{"formula": "URh₂Si₂", "sg": "Fmmm, no. 69", "case": "neutral missing U atom, calculated in a cell of 30 atoms", "xc": "SOGGA", "density of states N(E) averaged over approximately E_F ± 0.4 eV [states/eV per atom]": 1.387, "spin polarisation of the electronic states near the Fermi level [%]": 5.27, "net spin magnetic moment per cell [μ_B]": 2.119, "largest single-site spin moment (m_max) [μ_B]": 1.801}